Relaxed structures from a DFT study of B on Ga's site next to interstitial N in GaN (P63mc)

They can include metastable forms, forms that only their symmetry keeps from distorting, and reference structures, such as a clean host or a free molecule. Many lattices were held, and may come from another functional. Learned potentials proposed many of the starting structures, and made any amorphous part.

A supercell with the defect (1 B, 35 Ga and 37 N atoms, charge +2, net moment 1 μB), relaxed in r2SCAN:
73
Lattice="-7.9599 2.7574 5.1846 7.9599 -2.7574 5.1846 4.7759 8.2721 5.1846" pbc="T T T"
N -0.075 1.838 1.936
Ga 1.573 0.938 2.544
Ga -1.626 0.893 2.593
N 6.348 -1.837 4.542
N -1.619 0.904 4.522
N 4.754 0.931 4.501
N 1.582 0.956 4.494
N -3.204 3.645 4.53
N -0.007 3.678 4.549
N 3.186 3.707 4.546
Ga 4.739 -0.899 5.051
Ga -3.205 1.801 5.14
Ga -0.016 1.844 5.158
Ga 6.353 1.79 5.194
Ga 3.175 1.87 5.154
Ga -1.596 4.58 5.189
Ga 1.583 4.597 5.194
Ga 4.782 4.584 5.211
Ga 3.186 7.352 5.183
N 4.464 -0.778 7.028
N -3.2 1.814 7.089
N -0.011 1.833 7.116
N 6.361 1.835 7.15
N 3.178 1.935 7.111
N -4.79 4.613 7.12
N -1.599 4.583 7.135
N 1.573 4.607 7.145
N 3.161 7.354 7.14
N 6.389 7.355 7.091
N 4.8 4.622 7.161
N 7.985 4.555 7.179
N 0.001 7.411 7.377
Ga -3.207 3.669 7.735
Ga 7.96 6.402 7.744
Ga -1.593 0.917 7.761
Ga 7.953 0.92 7.789
Ga 4.738 1.049 7.786
Ga 1.614 1.056 7.777
Ga -0.009 3.676 7.783
Ga 3.19 3.741 7.787
Ga 6.38 3.68 7.823
Ga 9.581 3.661 7.825
Ga -4.769 6.445 7.786
Ga -1.628 6.373 7.845
Ga 1.628 6.388 7.848
Ga 4.793 6.456 7.769
B -0.003 8.623 8.208
N -0.003 8.944 9.634
N 1.604 0.896 9.709
N 0.005 3.658 9.735
N 3.208 3.674 9.736
N 4.799 6.45 9.738
N 7.952 6.411 9.694
N -3.162 9.188 9.72
N 6.393 3.679 9.786
N 9.538 3.694 9.786
N -1.612 6.378 9.776
N 1.63 6.379 9.781
Ga 6.398 7.395 10.237
Ga -1.571 10.082 10.327
Ga -0.011 1.823 10.354
Ga 3.185 1.841 10.365
Ga 1.609 4.548 10.4
Ga 4.792 4.599 10.377
Ga 3.197 7.336 10.385
Ga 7.961 4.628 10.451
Ga 0.008 7.183 10.455
N 6.677 7.501 12.214
N 1.594 4.588 12.348
N 4.816 4.602 12.331
N 3.251 7.344 12.339
N 7.958 7.068 12.582
Ga 4.817 6.406 12.977

A supercell with the defect (1 B, 35 Ga and 37 N atoms, charge +2, net moment 1 μB), relaxed in HSE06:
73
Lattice="-7.9599 2.7574 5.1846 7.9599 -2.7574 5.1846 4.7759 8.2721 5.1846" pbc="T T T"
N -0.072 1.837 1.937
Ga 1.576 0.937 2.545
Ga -1.613 0.886 2.598
N 6.347 -1.835 4.544
N -1.617 0.904 4.523
N 4.755 0.93 4.502
N 1.583 0.954 4.495
N -3.204 3.647 4.53
N -0.007 3.678 4.55
N 3.185 3.706 4.547
Ga 4.738 -0.898 5.05
Ga -3.199 1.804 5.14
Ga -0.012 1.845 5.16
Ga 6.353 1.791 5.194
Ga 3.176 1.87 5.155
Ga -1.595 4.582 5.189
Ga 1.583 4.598 5.194
Ga 4.781 4.582 5.211
Ga 3.183 7.353 5.184
N 4.453 -0.78 7.029
N -3.198 1.814 7.09
N -0.008 1.833 7.119
N 3.179 1.937 7.113
N -4.789 4.611 7.12
N -1.599 4.585 7.136
N 1.573 4.609 7.147
N 3.162 7.354 7.142
N 6.388 7.354 7.091
N 6.358 1.833 7.151
N 4.798 4.621 7.161
N 7.982 4.556 7.175
N 0.001 7.411 7.378
Ga -3.205 3.67 7.735
Ga 7.96 6.403 7.74
Ga -1.591 0.917 7.762
Ga 7.952 0.92 7.789
Ga 4.736 1.048 7.786
Ga 1.618 1.055 7.776
Ga -0.008 3.677 7.783
Ga 3.189 3.74 7.787
Ga 6.379 3.679 7.819
Ga 9.577 3.661 7.822
Ga -4.772 6.443 7.786
Ga -1.628 6.374 7.846
Ga 1.627 6.39 7.85
Ga 4.794 6.452 7.769
B -0.003 8.624 8.206
N -0.003 8.946 9.631
N 1.603 0.897 9.709
N 0.005 3.658 9.736
N 3.208 3.675 9.737
N 7.953 6.412 9.691
N 4.801 6.45 9.74
N -3.164 9.188 9.721
N 6.392 3.68 9.785
N 9.538 3.694 9.784
N -1.613 6.379 9.777
N 1.63 6.38 9.782
Ga 6.401 7.395 10.236
Ga -1.578 10.085 10.326
Ga -0.012 1.824 10.353
Ga 3.186 1.842 10.365
Ga 1.609 4.549 10.399
Ga 4.793 4.599 10.377
Ga 7.961 4.628 10.441
Ga 3.198 7.335 10.385
Ga 0.007 7.187 10.45
N 6.689 7.499 12.215
N 1.593 4.588 12.349
N 4.814 4.601 12.333
N 3.249 7.344 12.339
N 7.958 7.066 12.574
Ga 4.804 6.399 12.982

A supercell with the defect (1 B, 35 Ga and 37 N atoms, charge +2, net moment 1 μB), relaxed in PBEsol:
73
Lattice="-7.9599 2.7574 5.1846 7.9599 -2.7574 5.1846 4.7759 8.2721 5.1846" pbc="T T T"
N -0.077 1.838 1.935
Ga 1.572 0.938 2.545
Ga -1.63 0.892 2.593
N 6.348 -1.837 4.542
N -1.62 0.904 4.522
N 4.755 0.931 4.502
N 1.581 0.956 4.494
N -3.204 3.646 4.53
N -0.007 3.678 4.548
N 3.187 3.706 4.546
Ga 4.74 -0.899 5.049
Ga -3.205 1.801 5.141
Ga -0.017 1.844 5.158
Ga 6.354 1.79 5.194
Ga 3.175 1.869 5.155
Ga -1.596 4.581 5.189
Ga 1.583 4.596 5.194
Ga 4.782 4.583 5.211
Ga 3.185 7.351 5.183
N 4.455 -0.775 7.026
N -3.2 1.815 7.09
N -0.013 1.835 7.115
N 6.362 1.837 7.149
N 3.178 1.936 7.112
N -4.791 4.613 7.12
N -1.6 4.582 7.134
N 1.573 4.605 7.145
N 3.161 7.353 7.139
N 6.389 7.356 7.092
N 4.8 4.622 7.16
N 7.986 4.554 7.18
N 0.002 7.406 7.373
Ga -3.207 3.67 7.735
Ga 7.959 6.403 7.744
Ga -1.593 0.916 7.761
Ga 7.953 0.92 7.789
Ga 1.612 1.059 7.777
Ga 4.74 1.051 7.787
Ga -0.009 3.677 7.784
Ga 3.191 3.742 7.788
Ga 6.381 3.681 7.824
Ga 9.582 3.661 7.825
Ga -4.769 6.446 7.786
Ga -1.627 6.372 7.845
Ga 1.629 6.386 7.848
Ga 4.793 6.456 7.769
B -0.004 8.623 8.207
N -0.003 8.942 9.639
N 1.604 0.897 9.709
N 0.006 3.658 9.735
N 3.209 3.674 9.736
N 4.799 6.449 9.738
N 7.951 6.411 9.695
N -3.161 9.188 9.721
N 6.394 3.679 9.786
N 9.538 3.693 9.786
N -1.612 6.378 9.776
N 1.63 6.378 9.78
Ga 6.397 7.395 10.236
Ga -1.573 10.083 10.328
Ga -0.012 1.823 10.354
Ga 3.185 1.841 10.364
Ga 1.609 4.548 10.4
Ga 4.793 4.598 10.377
Ga 3.196 7.335 10.385
Ga 7.962 4.627 10.452
Ga 0.007 7.182 10.457
N 6.687 7.505 12.213
N 1.594 4.588 12.348
N 4.817 4.602 12.331
N 3.252 7.344 12.338
N 7.958 7.07 12.581
Ga 4.821 6.407 12.977

A supercell with the defect (1 B, 35 Ga and 37 N atoms, charge +2, net moment 1 μB), relaxed in RPBE:
73
Lattice="-7.9599 2.7574 5.1846 7.9599 -2.7574 5.1846 4.7759 8.2721 5.1846" pbc="T T T"
N -0.085 1.838 1.936
Ga 1.566 0.941 2.543
Ga -1.651 0.901 2.586
N 6.349 -1.838 4.542
N -1.624 0.904 4.519
N 4.753 0.93 4.502
N 1.579 0.958 4.494
N -3.205 3.642 4.531
N -0.007 3.678 4.548
N 3.188 3.709 4.546
Ga 4.741 -0.901 5.047
Ga -3.211 1.798 5.141
Ga -0.022 1.843 5.155
Ga 6.353 1.787 5.195
Ga 3.174 1.871 5.153
Ga -1.597 4.579 5.188
Ga 1.583 4.596 5.192
Ga 4.784 4.586 5.21
Ga 3.189 7.349 5.181
N 4.465 -0.781 7.03
N -3.202 1.813 7.09
N -0.015 1.834 7.113
N 6.363 1.838 7.15
N 3.178 1.936 7.109
N -4.793 4.615 7.121
N -1.601 4.581 7.134
N 1.571 4.605 7.144
N 3.158 7.357 7.137
N 6.39 7.358 7.092
N 4.803 4.626 7.161
N 7.989 4.554 7.183
N 0.002 7.411 7.374
Ga -3.21 3.668 7.734
Ga 7.958 6.402 7.745
Ga -1.594 0.915 7.76
Ga 7.955 0.92 7.788
Ga 1.61 1.061 7.777
Ga 4.741 1.053 7.788
Ga -0.01 3.675 7.783
Ga 3.191 3.744 7.786
Ga 6.382 3.682 7.827
Ga 9.589 3.662 7.827
Ga -1.628 6.37 7.845
Ga 1.63 6.386 7.848
Ga -4.764 6.45 7.785
Ga 4.791 6.462 7.768
B -0.004 8.62 8.212
N -0.004 8.937 9.639
N 1.604 0.895 9.709
N 0.006 3.656 9.735
N 3.211 3.673 9.735
N 4.798 6.45 9.738
N 7.95 6.408 9.696
N -3.157 9.189 9.718
N 6.396 3.679 9.79
N 9.538 3.694 9.788
N -1.612 6.376 9.777
N 1.632 6.376 9.781
Ga 6.396 7.396 10.233
Ga -1.568 10.082 10.328
Ga -0.011 1.821 10.355
Ga 3.185 1.841 10.365
Ga 1.611 4.545 10.401
Ga 4.794 4.599 10.376
Ga 3.196 7.337 10.386
Ga 7.963 4.627 10.461
Ga 0.008 7.175 10.46
N 6.676 7.499 12.217
N 1.595 4.589 12.349
N 4.821 4.606 12.329
N 3.259 7.343 12.339
N 7.957 7.069 12.589
Ga 4.842 6.416 12.97
